{"compound": "C2F4", "space_group": "P21/c", "method": "DFT (LDA)", "cell volume per atom [Å³ per atom]": 10.3}
{"compound": "SnPbGe2Si8", "space_group": "P1", "method": "hybrid DFT (HSE06)", "cell volume per atom [Å³ per atom]": 22.9}